Ta₅Nb₃Pt₄ intermetallic (I4mm, tetragonal) / PET-OMat-S (machine-learned potential) / shear modulus (VRH average): 60.94 GPa / Young's modulus (Voigt–Reuss–Hill average): 166.0 GPa / Γ-point frequency of the computational cell's topmost phonon branch: 221.7 cm⁻¹ / formation energy referenced to the P4/nmm phases of Nb₂Pt and Ta₂Pt: -17.73 meV per atom / Poisson's ratio ν_H in the Hill approximation: 0.362 / polycrystalline longitudinal elastic wave velocity v_l: 4.258 km s⁻¹